First-principles data

Within GW (G₀W₀@r2SCAN), Li₉BiSb₂ in No. 71 (ε_biax = +1.5% in the (001) plane) is found to have a calculated lowest direct bandgap of 1.320 eV.

Within HSE12s, Ca₂LaNaSe₄ in No. 65 (lattice parameters set to Ca₂LaAgSe₄ values) is found to have a calculated lowest direct bandgap of 2.796 eV.

Within vdW-DF3-opt2, Ag₂SnTiTe₄ in No. 42 (remark: doubtful: the gap is so narrow that the bands may be crossed or inverted) is found to have a calculated lowest direct bandgap of 0.389 eV.

scheelite-type LuVO4 in I41/a (+2.25% shear strain between [001] and [100]) was studied in B3LYP, where its calculated lowest direct bandgap equals 4.385 eV. In experiments on unstrained LuVO4 (I41/amd), the band gap is 3.8 eV (single crystal).

Within DFT-HSE06, Ga₃Al₅PAs₇ in No. 6 (lattice parameters set to In₃Al₅PAs₇ values) is found to have a calculated lowest direct bandgap of 1.532 eV and a median of the optical transition energies of 4.801 eV.

Within SOGGA11-X, CS2 in Pa-3 (+1.6% biaxial strain in the (001) plane, other dimensions held) is found to have a calculated lowest direct bandgap of 6.213 eV.

Within B3PW91, Al₄PAs₃ in No. 38 (lattice parameters set to Ga₄PAs₃ values) is found to have a calculated lowest direct bandgap of 2.671 eV.

Within HSE06+D3(BJ), SeO2 in P42/mbc (-3.6% uniaxial strain along [100], other dimensions held) is found to have a calculated lowest direct bandgap of 5.175 eV and a median of the optical transition energies of 8.557 eV.

Pb2SnS3 in Amm2 (-1.5% uniaxial strain along [001], other dimensions held) was studied in rev-vdW-DF2, where its calculated lowest direct bandgap equals 0.790 eV.

Within GW (G₀W₀@PBE), Sc2In2P3F3 in C2 is found to have a calculated lowest direct bandgap of 1.377 eV.

ZrTiSe₂S₂ in No. 10 was studied in HSE06+D3, where its calculated lowest direct bandgap equals 0.887 eV.

Within DFT-HSE06, Ag₂CaSnO₄ in No. 10 (lattice parameters set to K₂CaSnO₄ values) is found to have a calculated lowest direct bandgap of 1.207 eV.